First-principles data

La2O6PbSn [I4/m, #87] / GGA-PBE / electron effective mass m*: 1.44 mₑ
AlCoO3 [R-3, #148] / GGA-PBEsol / electron effective mass m*: 1.70 mₑ
Ba3ZrSn2O9 [P4/mmm] / vdW-DF2 / electron effective mass m*: 0.24 mₑ
Al2Ga3InN6 [Cm, #8] / rSCAN / electron effective mass m*: 0.22 mₑ
NbO5Ta [P2/m, #10], biaxially strained by -1.5% in the (100) plane / GGA-PBEsol (remark: doubtful) / electron effective mass m*: 0.70 mₑ
Ge2Si3 [C2/m], +2.4% biaxial strain in the (001) plane, other dimensions held / GFN1-xTB (tight binding) (remark: doubtful) / electron effective mass m*: 0.32 mₑ
Li3STe3V [R3m, #160] / GGA-PBE / electron effective mass m*: 1.94 mₑ
I2Mn [C2/m, #12] / rev-vdW-DF2 (remark: doubtful) / electron effective mass m*: 1.39 mₑ
ilmenite-type GeMnO3 [R-3, #148], 10 GPa / LAK / electron effective mass m*: 0.35 mₑ
Cl8HfZr [P2, #3] / PBE+D3(BJ) (remark: doubtful) / electron effective mass m*: 5.99 mₑ
LuO3Sb [R-3, #148] / LDA (VWN) / electron effective mass m*: 0.66 mₑ
Al3As2Sb [P3m1, #156] / PBEsol+D3(BJ) / electron effective mass m*: 0.10 mₑ
N8Si3Zr3 [R3, #146] / GGA-PBEsol / electron effective mass m*: 1.06 mₑ
HfO7TiY2 [Cm, #8], biaxially strained by -1% in the (010) plane / GGA-PBEsol (remark: doubtful) / electron effective mass m*: 6.39 mₑ
Al4AsSb3 [P-43m, #215] / PBE+SOC / electron effective mass m*: 0.17 mₑ
Ag3Cl4Li [P-43m, #215] / PBEsol+U / electron effective mass m*: 0.35 mₑ
Ba3F2O5Sc2 [I4/mmm, #139] / GGA-PBEsol / electron effective mass m*: 0.73 mₑ
BaF6Sn [R-3, #148], biaxially strained by +0.75% in the (0001) plane / mBJ / electron effective mass m*: 0.96 mₑ
MnO3Zn [R32, #155] / GGA-PBEsol (remark: doubtful) / electron effective mass m*: 3.08 mₑ
KNaMgF4 [I4mm] / mBJ / electron effective mass m*: 0.65 mₑ
cubic BP / LDA / electron effective mass m*: 0.31 mₑ [experiment: electron mass = 0.67 m_e (zincblende, 300 K)]
CuCrO2 [C2/m], -1% biaxial strain in the (001) plane / GGA-PBEsol / electron effective mass m*: 0.93 mₑ
AlGa3O6 [Cm, #8], biaxially strained by +2% in the (010) plane / TPSS / electron effective mass m*: 0.26 mₑ
BiHf2KO6 [Pmm2, #25], +3% strain applied along the [010] axis / r²SCAN (remark: doubtful) / electron effective mass m*: 1.17 mₑ
InGaAl2Sb4 [Pmm2], at 3 GPa / GGA-PBE / electron effective mass m*: 0.12 mₑ
K2NbO6Sb [Fm-3m, #225] / GGA-PBEsol / electron effective mass m*: 0.35 mₑ
O6Pb2TiZr [R3m, #160], -3% strain applied along the [0001] axis / AM05 (remark: doubtful) / electron effective mass m*: 0.50 mₑ
Cs6ZnSnSe6 [Cm] / GGA-PBEsol / electron effective mass m*: 0.39 mₑ
MoO12W3 [I4mm, #107], 4 GPa / GGA-PBEsol (remark: doubtful) / electron effective mass m*: 0.23 mₑ
AlNbO4 [P-4m2, #115] / GGA-PBEsol (remark: doubtful) / electron effective mass m*: 0.70 mₑ
beta-Y2Si2O7 [C2/m] / r²SCAN (remark: doubtful: the differences between the cells may be largely numerical noise or rounding) / electron effective mass m*: 0.52 mₑ
Hf2S6Zr, 2D slab / GGA-PBEsol (remark: doubtful) / electron effective mass m*: 0.42 mₑ